Simulation summary

Formula  Symmetry  Theory  Remark  K/G  Longitudinal sound velocity [km/s]  S-wave velocity VS [km/s]  Average elastic wave velocity vm [km/s]  θD [K]  Amorphous limit of the lattice thermal conductivity [W/mK]
Ge2SiSe6  C2/c  r2SCAN+rVV10  -  1.56  3.09  1.82  2.01  201  0.42
LaRhAsN  P4/nmm  r²SCAN  metallic, and in good metals electrons carry most of the heat  2.08  5.44  2.95  3.29  380  0.95
TiGaF₆  P1̄, #2  r2SCAN+U  -  0.88  4.38  2.95  3.22  412  1.1
C₁₅H₁₂N₂OS  P1̄, #2  r2SCAN+rVV10  -  2.56  3.55  1.80  2.02  282  0.88
MgSiTeO₆  P3̄1c, #163  r²SCAN  -  1.65  7.36  4.26  4.72  648  1.9
AlZn₂Ti₅  I4/mmm, #139  r²SCAN  metallic, and in good metals electrons carry most of the heat  1.72  6.27  3.59  3.99  471  1.2
GeTeSe  P1, #1  r2SCAN+rVV10  -  1.65  2.72  1.58  1.75  167  0.34
GaMnNb  Imma, #74  r²SCAN  metallic, and in good metals electrons carry most of the heat  1.39  5.93  3.59  3.97  478  1.2
Zn2PN3  Cmc21  r²SCAN  -  1.87  7.88  4.40  4.90  667  1.9
HfNbGa2  Amm2  r²SCAN  metallic, and in good metals electrons carry most of the heat  2.02  5.02  2.75  3.06  352  0.87
BaFe2F8  C2  r2SCAN+U  -  2.10  4.86  2.62  2.93  362  0.97
C13H8Br3CuN2O  Pc  r2SCAN+rVV10  -  2.56  3.08  1.56  1.75  228  0.66